1. substitutional Co at the Σ5(310)[001] symmetric tilt grain boundary in fcc Cu, one Co atom per 0.20 nm² of GB area, tension normal to the GB at 0 K, lateral lattice parameters fixed, 40-site bicrystal, minimum width 3.6 Å, GB spacing 12 Å: PBEsol (remark: not checked against measurements) gain in theoretical tensile strength over the clean boundary (negative if weakened) 10.9 %
2. gas-phase dissociative electron attachment e⁻ + NbF4(NHtBu) → NbF4⁻ + NHtBu: r2SCAN-D4//ωB97X-D3(BJ) (remark: not checked against measurements) thermodynamic energy threshold E_thr at 0 K 1.99 eV
3. beta-Ga2O3 in C2/m, S_O-V_Ga complex, Ga site with 4 O at avg. 1.84 Å and O site with 4 Ga at avg. 2.01 Å, spin moment 1 μB for charge +2 and 0 μB for charge +1, metastable state at charges +2 and +1: DD-r2SCAN (remark: it has rearranged away from the named sites; one charge is never the lowest (negative U); the same atoms are lower as another defect; the host also self-traps holes; from an extrapolated curve; such barriers missed their lab check, and real ones can be far lower) classical h⁺ capture barrier (CCD curve crossing, q_initial = +1) 0.31 eV
4. amorphous In-Ga-Zn oxide (In:Ga:Zn = 1:2:1), O atom (bonded to 2 In and 2 Ga at 1.87 to 2.38 Å), defect-free, quenched sample 5: r²SCAN (remark: such values missed their lab check; a learned potential made the glass) nuclear quadrupole coupling constant C_Q of ¹⁷O 2.47 MHz, η (EFG) 0.61
5. hydroxylated MgO(111), with 13.1 bridging OH per nm², intact adsorbed SiH2Cl2, coverage 1.09 per nm²: r2SCAN on r2SCAN+rVV10 geometries (remark: at best metastable, as a reacted form is lower; a bond of the surface opens) E_vac(with adsorbate) − E_vac(without adsorbate) 2.77 eV
6. Al3Sc in Pm-3m, vacancy-assisted Be migration, substitutional on the Al site, paired with V_Al: optB86b-vdW on r2SCAN geometries (remark: not checked against measurements; activation energies built on it missed their lab check) activation energy for migration in three dimensions 1.00 eV, energy of the highest solute–vacancy exchange transition state above the lowest-energy solute–vacancy pair 0.97 eV
7. an extra Sc atom in porous organosilicate glass (SiCOH) with two methyl groups to three Si, charge +1, mean over cells: DD-PBE0 on r2SCAN geometries (remark: not checked against measurements; the glass is a bond-switching model; a lower path may be missing; a saddle is unconfirmed) migration energy barrier to a distance of 10 Å, referenced to the lowest site 3.22 eV
8. a-InZnO (In:Zn = 1:5), O atom (of a hydroxyl; neighbours Zn at 1.99 Å (which has 4 O), Zn at 2.07 Å (4 O), In at 2.17 Å (5 O); H at 1.022 Å; 1.02 Å from the defect) at interstitial H (charge +1; as a hydroxyl; nearest metals Zn at 2.4 Å, Zn at 2.5 Å, Zn at 2.5 Å, Zn at 2.6 Å and In at 2.7 Å): HSE06 on r2SCAN geometries (remark: such values missed their lab check; a learned potential made the glass) nuclear quadrupole coupling constant C_Q of ¹⁷O -3.42 MHz, η (EFG) 0.45
9. CHOH* ⟶ COH* + H* on the Si-terminated ZrSi2(021) surface (c < a < b): rev-vdW-DF2 stretched C-H bond length in the TS geometry (bond breaking) 1.60 Å, magnitude of the TS imaginary frequency with the slab atoms held fixed 1148 cm⁻¹, net Bader charge of the adsorbate at the transition state -1.39 e, zero-point vibrational energy correction to the forward reaction barrier -0.17 eV
10. β-Si3N4(0001) with 6.0 NH2 and 6.0 NH per nm², reaction Ni(CO)4 → Ni(CO)3* + CO (neutral ligand's displacement), 1.50 nm² cell: RPBE//r2SCAN+rVV10 (remark: not checked against measurements) transition-state energy relative to the adsorbed state 1.15 eV, E_TS relative to separated reactants 1.38 eV, reverse barrier from the adsorbed products 0.24 eV, effective energy barrier including the desorption step (largest climb from any state to any later state) 1.38 eV
11. crystalline InGaZnO4 (R3m) at a substitutional Pb doping level of 3.1×10²¹/cm³ (In-site fraction 25%), crystal with separate Ga and Zn layers, neutral dopants in a periodic supercell, undoped r2SCAN lattice parameters, without SOC: r²SCAN (remark: not checked against measurements; its carriers are neither clearly free nor bound) valence-band shift ΔE_v relative to the undoped crystal, aligned at the host cores 0.001 eV, VBM spectral weight 99 %, atom-projected weight of Pb at the valence band edge E_V 0.1 %
12. a-InGaO (In:Ga = 2:1), In atom (bonded to 6 O; to 5 O without the defect; 3.85 Å from the defect) at an O vacancy (charge 0; the missing O was bonded to 2 In and 2 Ga; nearest metals In at 1.7 Å, Ga at 1.7 Å, In at 2.1 Å, Ga at 2.9 Å and Ga at 3.6 Å): HSE06 on r2SCAN geometries (remark: such values missed their lab check, which had only other elements; a learned potential made the glass; includes a lasting rearrangement of the glass) C_Q (e²qQ/h) of ¹¹⁵In 115 MHz
13. fluorinated monoclinic HfO2(-111), with 18.3 F per nm², surface Hf atom (bonded to 3 O and 4 F, and to O of the adsorbate; 2.1 Å below the adsorbate-free surface's top heavy atom) beside intact adsorbed H2O2, coverage 0.76 per nm²: PBEsol ΔSCF on r2SCAN+rVV10 geometries (remark: its lab check passed, but had no case like this; the surface is metastable, as it has a lower form; a bond of the surface opens; less sure for a transition metal in a compound) hafnium 4f7/2 core-electron binding energy shift (ΔCEBE) from the same level in the substrate 0.92 eV
14. initially bare Si-Co-Si-trilayer-terminated CoSi2(111) after adsorption of 3.6 Br per nm², 1.10 nm² supercell: r2SCAN+rVV10 (remark: from a provisional projection) ⟨ICOHP⟩ of intact Co–Si back bonds, before modification, surface Co sites taking up 1 added Br -2.06 eV, bond-averaged ICOHP for intact back bonds from surface Co with 1 added Br to neighboring Si, after modification -1.86 eV
15. adsorbate-free amorphous Al2O3, etch step CH2F2(g) → CH2F (on 1 Al and 1 O) + F (on 1 Al) (CH2F2 breaking its C-F bond), cell area 1.11 nm²: transition-state theory on HSE06-D3(BJ)//r2SCAN+rVV10 (remark: not checked against measurements; one patch of a glass that a learned potential made) log10 reaction rate (s⁻¹ per free site, from gas, 1 Torr, 25 °C) -8.8, log10 reaction rate (s⁻¹ per free site, from gas, 1 Torr, 250 °C) -4.3, log10 reaction rate (s⁻¹ per free site, from gas, 1 Torr, 600 °C) -1.7, log base 10 of the per-second reaction rate constant of the adsorbed species at 25 °C -8.2, log base 10 of the per-second reaction rate constant of the adsorbed species at 250 °C 0.7, log base 10 of the per-second reaction rate constant of the adsorbed species at 600 °C 5.5
16. α-cristobalite SiO2(101) with 4.9 single silanols per nm², O atom (in C12H21O5Ti; bonded to C and Ti; accepting an H bond from O; one of 2 alike) of the adsorbed product of the step O-Ti(C5Me5)(OMe)2* + O3 → O-Ti(OMe)2(C5Me5O3)* (earlier: Ti(C5Me5)(OMe)3 binds at O-H and loses OMe as MeOH), coverage 0.61 per nm²: PBEsol ΔSCF on r2SCAN+rVV10 geometries (remark: not checked against measurements; the product may have lower forms) core-level O 1s binding-energy shift (relative to O bonded to C and Ti in gaseous Ti(C5Me5)(OMe)3) 0.90 eV
17. bare m-ZrO2(-111), reaction WF5* → WF4* + F* (further dissociation; following WF6 → WF5* + F*; the grafted W is bonded to two O of the surface), 1.33 nm² supercell: r2SCAN+rVV10 transition-state Bader charge of the reacting O atom -1.22 e, transition-state Bader charge of the reacting W atom 3.19 e, transition-state Bader charge of the reacting F atom -0.73 e
18. amorphous InGaZnO4 generated with a cooling rate of 3 K/ps, metal with a share of the trapped electrons at an O vacancy (charge 0): r²SCAN (remark: such values missed their lab check; a learned potential made the glass) arithmetic mean of the unsigned ⁷¹Ga quadrupole couplings C_Q (eQV_zz/h) at 20 such gallium sites 21.1 MHz, smallest absolute ⁷¹Ga NQCC (C_Q) across 20 sites where that atom is Ga 8.7 MHz, greatest absolute value of e²qQ/h (C_Q) for ⁷¹Ga among 20 such sites occupied by gallium 48.5 MHz, standard deviation (1σ) of the magnitude of the ⁷¹Ga quadrupolar coupling constant C_Q over 20 sites where that atom is Ga 9.0 MHz
19. wz-GaN:Be,Hf with 4.17% Be and 4.17% Hf as percentages of all cation sites, stress-free, Ga44Be2Hf2N48 SQS supercell, one configuration: r2SCAN+rVV10 mean Z*_⊥(Ga), perpendicular to c 2.64 e, average Born effective charge of Ga, ∥ c 2.78 e, mean Z*_⊥(Be), perpendicular to c 1.88 e, average Born effective charge of Be, ∥ c 1.95 e, mean Z*_⊥(Hf), perpendicular to c 3.39 e, average Born effective charge of Hf, ∥ c 3.86 e
20. polar orthorhombic (Pca21) HfO2 with Nd on 6.25% of the cation sites and compensating vacancies on 1.56% of the O sites, (001) film at -2% biaxial strain, one quasi-random Hf30Nd2O63 cell, uniform polarization reversal through the tetragonal structure: LDA (remark: not checked against measurements; the tetragonal structure is distorted) energy barrier for polarization reversal 63.7 meV per formula unit, energy of the switched state relative to the initial state, with the dopant sites unchanged 37.1 meV per formula unit, spontaneous polarization P_s (half the switched charge along c) 55.2 μC cm⁻²
21. Ca-alloyed rock-salt BaO containing 2 Ca in place of Ba per 16 formula units, one quasi-random cell, stress-free, space group Fmm2, pseudocubic axes a ≤ b ≤ c: LDA (remark: not checked against measurements; functionals disagree on whether it's polar; includes local shifts around the defects) average Ba polar off-centering along a 0.000 Å, mean polar off-centring of barium along the b axis 0.000 Å, polar displacement parallel to c averaged over barium sites 0.117 Å
22. a Ga vacancy near the interface of pseudomorphic Al0.25Ga0.75N on GaN(0001), 4.2 Å into the Al0.25Ga0.75N from interface 1, the Ga face, (0001), of GaN against Al0.25Ga0.75N, at a site bonded to 4 N: r²SCAN (remark: one site in one model; a broken-symmetry spin state; the same calculation in HSE06 missed its lab check) U_eff = E(q+1) + E(q−1) − 2E(q) at q = 0 0.92 eV
23. clean Ru(0001), band of the umbrella of CH3 bonded to C (4 modes per cell) at the reacting site after the step SiH3(NiPr2) → SiH3* + NiPr2*, 1.0 nm² surface cell: PBEsol (remark: not checked against measurements; the product may have lower forms) per-cell infrared absorption intensity for light polarized normal to the surface 10 km/mol
24. Zn2SnO4 (P4122) with 6.25% Hf substitution for Zn (1.5×10²¹ cm⁻³), uncharged dopants in a regular array, each next to 6 oxygen atoms, r2SCAN lattice as before doping, point symmetry 2 at the dopant, SOC ignored: LAK on r2SCAN geometries (remark: not checked against measurements; another form is close in energy, and other methods may prefer it) rigid-band E_F − E_CBM of the pure host at equal electron concentration 1.902 eV, rigid-band DOS at E_F of the host at the same n-type carrier concentration 3.5e+21 per eV per cm³